- HfMoSe₅ (I4mm): revPBE density of states within about 0.2 eV of the Fermi level 0.623 states/eV per atom
- ordered Ta₁.₅Nb₀.₅O₅ (Pm), (001)-plane biaxial strain: -0.8%: DFT (LDA) mean electron effective mass 0.49 m_e
- AlBNP (P-6m2): PET-MAD-S 1.6+D3(BJ) (machine-learned potential) elastic constant C44 6.08 GPa, Poisson's ratio (Hill average) 0.252
- wurtzite AlN (P6₃mc): PW91 calculated smallest direct gap 4.061 eV; vs measured: band gap 6.2 eV (wurtzite, 300 K, direct)
- HfC (P6₃/mmc), wurtzite starting geometry: DFT (PBE) volume 14.8 Å³/atom
- YAlO₃ (R-3): DFT (PBE) hole mass (harmonic mean over directions) 1.769 m_e
- LaSb₃O₉ (C222₁): DFT (LDA) calculated smallest direct gap 1.560 eV
- HfNiGeSi (Pm): SCAN (remark: doubtful: it includes the strain energy of another functional's geometry) formation energy -0.35 eV/atom